Simulation summary

LAK on r2SCAN geometries predicts that an O atom (bonded to 1 In and 2 Zn; 3.76 Å from the defect) at an O vacancy holding one H (charge +1; as H on metal; the missing O was bonded to 3 In and 1 Zn; nearest metals In at 2.2 Å, In at 2.3 Å, Zn at 2.5 Å, In at 2.6 Å and Ga at 3.3 Å) in amorphous In-Ga-Zn-O (In:Ga:Zn = 4:1:1) (remark: such values missed their lab check; a learned potential made the glass) has an electric quadrupole coupling constant C_Q of the O-17 nucleus of 4.46 MHz. PBEsol ΔSCF on r2SCAN+rVV10 geometries gives a surface Ga atom (bonded to 5 O; 1.7 Å below the adsorbate-free surface's top heavy atom) beside intact adsorbed hexafluoroacetylacetone (enol) on bare (010) β-Ga₂O₃ (adsorbate coverage of 0.73 per nm²) (remark: its lab check passed, but had no case like this; the surface is metastable, as it has a lower form; at best metastable, as a reacted form is lower; a bond of the surface opens) a ΔE_B(Ga 2p3/2) relative to the substrate line of 0.02 eV. r2SCAN meta-GGA predicts that Ta diffusing interstitially in 3C-carborundum (path: the lowest for long-range travel, charge +4) (remark: not checked against measurements) has a diffusion barrier of 2.35 eV, a migration volume (positive if pressure raises the barrier) of 1.7 Å3, a strain derivative of the migration barrier for biaxial strain in the (001) plane (tensile positive), minimum over orientations of -109 meV/%, a highest slope of migration energy vs. tensile biaxial strain in the (001) plane among hop orientations of 25 meV/%, a min. dE_m/dε over orientations (uniaxial stress ∥ [110], tensile ε > 0) of -74 meV/% and a (∂E_m/∂ε)_max over orientations, uniaxial stress along [110], tension positive of 50 meV/%. LAK on r2SCAN+rVV10 geometries gives 2H-MoSe₂ (space group P63/mmc) with Fe replacing 4.17% of the Mo atoms (6.7×10²⁰ cm⁻³) (bulk layered material, dopants in the neutral charge state, periodically repeated, pristine-host r2SCAN+rVV10 cell, C2v (mm2) point symmetry at the dopant site, without SOC) (remark: not checked against measurements; another form is close in energy, and other methods may prefer it) a ΔE_V on doping (host-core aligned) of 0.024 eV, a Bloch character retained by the valence band edge of 67 %, a Fe-projected weight of the valence-band edge of 6.1 %, an energy of the minority-spin valence band edge relative to the majority-spin edge of -0.040 eV, a change in CBM energy due to doping, with the host atom cores as reference of 0.007 eV and a spectral weight P_Km(k) of the conduction band edge state of 82 %. r2SCAN meta-GGA predicts that C at the B position paired with the B vacancy in hexagonal boron nitride (at the measured lattice, charge -2, C1 symmetry, local vibrational mode: the only one, mainly a stretch of N-C) has a harmonic wavenumber of 1639 cm^-1, a vibrational frequency in the harmonic approximation with the defect's C labelled as ¹³C rather than ¹²C of 1612 cm^-1 and a harmonic vibrational frequency with one ¹⁴N atom 1.28 Å from the defect's C replaced by ¹⁵N of 1620 cm^-1. TASK predicts that N_O near the Al₂O₃/GaN(0001) interface (interface 1 between GaN (Ga face, (0001)) and amorphous Al₂O₃, 4.7 Å into the Al₂O₃, 3 Al nearest neighbours) (remark: one site in one model; shallow levels aren't counted) has a q(E_F = E_VBM), GaN of 0.00 e and a q(E_F = E_CBM), GaN of -1 e. PBEsol ΔSCF on r2SCAN+rVV10 geometries predicts that a C atom (bonded to 3 H and N; one of 2 alike) of intact adsorbed SiMe3(NMe2) on hexagonal La₂O₃ with a bare (0001) surface (adsorbate coverage of 0.83 per nm²) (remark: not checked against measurements; a little less sure, as it converged slowly) has a C 1s core-level shift relative to C bonded to 3 H and one N in gas-phase SiMe3(NMe2) of -0.77 eV. r2SCAN on r2SCAN+rVV10 geometries predicts that a surface Zr atom (bonded to 6 O, and to O of the adsorbate; 1.3 Å below the adsorbate-free surface's top heavy atom) beside the adsorbed product of the step O-Hf(NMe2)3* + H2O → O-Hf(NMe2)2(OH)* + HNMe2 (earlier: Hf(NMe2)4 binds at O-H and loses NMe2 as HNMe2) on hydroxylated m-ZrO₂(1̄11) slab with 4.5 bridge-bonded OH per nm² of surface (adsorbate coverage of 0.75 per nm²) (remark: the product may have lower forms) has a Bader charge on Zr in the ground state of 2.68 e.